crystal & space group & system & method & remark & result \\
\hline
4H-SiC & P63mc & interstitial Mo, net spin 3 μB at charge +3 and 2 μB at charge +2 & HISS & the spin is unsure; such values missed their lab check & luminescence band width at 0 K for capture of an electron by the defect with charge +3 0.37 eV \\
β-Si$_3$N$_4$ & - & N antisite on the Si site, spin-polarized, total moment 1 μB at charge state -4 and 0 μB at charge state -5 & r2SCAN & one charge is never the lowest (negative U); the same atoms are lower as another defect; an unsure charge correction; such values missed their lab check & FWHM at 0 K of the luminescence from hole capture by a centre of charge -5 0.45 eV \\